DFT results

At the r²SCAN+rVV10 level, NaHf3Pd4Pt (space group P4/nmm) shows a crystallographic density Dx of 11.90 g/cm³, an E_hull (compound itself excluded from the hull) of 83 meV atom⁻¹, a cohesive energy of the solid of 5.75 eV atom⁻¹ and a D(EF) of 0.38 per eV per atom.
According to DFT (r2SCAN), Zr3Sn2C2 (space group P-3m1) has a crystallographic density Dx of 7.09 g/cm³, an E_hull (compound itself excluded from the hull) of 43 meV atom⁻¹, a cohesive energy of the solid of 6.32 eV atom⁻¹ and a D(EF) of 0.24 per eV per atom.
According to r²SCAN+rVV10, CaRu2As2 (space group I4/mmm) has a crystallographic density Dx of 7.29 g/cm³, an E_hull (compound itself excluded from the hull) of -73 meV atom⁻¹, a cohesive energy of the solid of 5.08 eV atom⁻¹ and a D(EF) of 0.27 per eV per atom.
At the r²SCAN+rVV10 level, K2Yb5Si12 (space group P-4m2) shows a crystallographic density Dx of 5.47 g/cm³, an E_hull (compound itself excluded from the hull) of 32 meV atom⁻¹, a cohesive energy of the solid of 4.19 eV atom⁻¹ and a D(EF) of 0.33 per eV per atom.
According to DFT (r2SCAN), NaPaIr2 (space group Fm-3m) has a crystallographic density Dx of 14.35 g/cm³, an E_hull (compound itself excluded from the hull) of 365 meV atom⁻¹, a cohesive energy of the solid of 5.75 eV atom⁻¹ and a D(EF) of 0.61 per eV per atom.
According to DFT (r2SCAN), SrRh2P2 (space group I4/mmm) has a crystallographic density Dx of 6.39 g/cm³, a cohesive energy of the solid of 4.94 eV atom⁻¹ and a D(EF) of 0.58 per eV per atom.
According to r²SCAN+rVV10, RaUO4 (space group R-3m) has a crystallographic density Dx of 9.48 g/cm³, an E_hull (compound itself excluded from the hull) of 112 meV atom⁻¹ and a cohesive energy of the solid of 6.50 eV atom⁻¹.
According to DFT (r2SCAN), Th2Sb2N (space group P-3m1) has a crystallographic density Dx of 8.79 g/cm³, a cohesive energy of the solid of 5.09 eV atom⁻¹ and a D(EF) of 0.473 per eV per atom.